| crystal | case | method | remark | result |
|---|---|---|---|---|
| 4H-SiC(0001) surface with each topmost Si atom capped by one H atom | surface Si atom (bonded to 3 C, and to Si of the adsorbate; 0.1 Å above the adsorbate-free surface's top heavy atom) beside the adsorbed product of the step Si-H* + SiMe3(NMe2) → Si-SiMe3* + HNMe2, coverage 1.02 per nm² | r²SCAN+rVV10 | the product may have lower forms | Si–C bond length 1.91 Å; surface–adsorbate Si–Si bond distance 2.49 Å |
| β-Si₃N₄ | O-P pair (O_N–P_Si), charge 0, on the N site with 3 Si at 1.73 Å, atom: O with 2 Si at 1.64 Å, part of the defect | r²SCAN ΔSCF | such values missed their lab check | O 1s core-level binding energy shift relative to substitutional O on the N site in charge state +1 -2.50 eV; O 1s BE shift due to initial-state effects, relative to the O-on-N defect at q = +1 -2.85 eV; final-state contribution to the O 1s core-level shift relative to O on the N site in charge state +1 0.35 eV |
| CH₃* dissociation to CH₂* and H* on the Mo(110) surface at a precoverage of 5.3 CH₃ nm⁻² | 1.12 nm² cell | r²SCAN+rVV10//rev-vdW-DF2 | the same calculation in rev-vdW-DF2 missed its lab check on clean surfaces' barriers | reaction barrier measured from the adsorbed reactant 0.54 eV; transition-state energy relative to that on the clean surface, both referenced to the gas phase 0.69 eV |
| clean amorphous InGaZnO₄ | C atom (bonded to H and 2 C, and to Zn of the surface) of intact adsorbed MgCp2, coverage 0.86 per nm² | r²SCAN+rVV10 | one small patch, and a learned potential made the glass; partly dissociated, with a bond stretched by over 18%; at best metastable, as a reacted form is lower | C–H bond length 1.09 Å; shortest C–C bond length 1.43 Å; maximum C–C bond length 1.44 Å; adsorbate–substrate bond distance d(C–Zn) 2.15 Å; vertical distance above the highest heavy atom of the adsorbate-free surface 0.5 Å |
| an isolated pair of neutral He and Hg atoms | lowest electronic state found, head-on collision, by centre-of-mass energy | scalar-relativistic CCSD(T) | not checked against measurements | minimum interatomic separation R_min in a collision at 1000 eV 0.3081 Å; minimum interatomic separation R_min in a collision at 3000 eV 0.1873 Å |
| methyl-terminated amorphous SiO₂ with residual OH (2.8 Si-CH₃ and 1.4 OH per nm²), a model of SiOCH | reaction C3H9Si* + H2 → C3H10Si + H* at a full inhibitor layer of hexamethyldisilazane (bound by SiMe3(NHSiMe3) + H* → SiC3H9* + SiC3H11N; 0.7 per nm²), 1.45 nm² cell | optB88-vdW//r²SCAN+rVV10 | r2SCAN+rVV10 missed its lab check on layers' densities and losses; one patch of a glass that a learned potential made; the slab may have a lower form | activation energy from the adsorbed state 2.64 eV; transition-state energy relative to the separated reactants 2.53 eV; E(adsorbed products) − E(separated reactants) 0.87 eV; overall reaction energy, separated reactants to separated products 1.50 eV; product desorption energy 0.63 eV |
| bare NiAl(110) | surface Al atom (bonded to 8 Ni and 6 Al; 2.1 Å below the surface's top heavy atom; one of 8 alike) | PBEsol ΔSCF on r²SCAN+rVV10 geometries | its lab check passed, but had no case like this | Al 2p3/2 chemical shift referenced to the substrate's own Al 2p3/2 line -0.15 eV |
| polar orthorhombic (Pca21) ZrO2 with Al on 6.25% of the cation sites and compensating vacancies on 1.56% of the O sites | (111) film at 0% biaxial strain, one quasi-random Zr30Al2O63 cell, uniform polarization reversal with the polar and spacer layers swapping roles | GGA-PBEsol | the same calculation in r2SCAN+rVV10 missed its lab check; real films switch at far lower fields | forward intrinsic coercive field (maximum-slope estimate from the switching path) 5.0 MV/cm; Ec,int from the path's maximum slope, backward direction 3.3 MV/cm |